| Compound | Functional | Interatomic distance R(Ta-H) of the newly created bond in the first product [angstrom] | BO_Mayer(Ta–H) of the new bond in product 1 | Hirshfeld charge q(Ta) in the first product [e] | Length of the newly formed H–I bond in the second product [angstrom] | MBO of the newly formed H–I bond in product 2 |
|---|---|---|---|---|---|---|
| protonolysis reaction TaHI₄(g) + H₂(g) → TaH₂I₃(g) + HI(g) | ωB97X-D3(BJ) | 1.74 | 0.97 | 0.38 | 1.61 | 0.99 |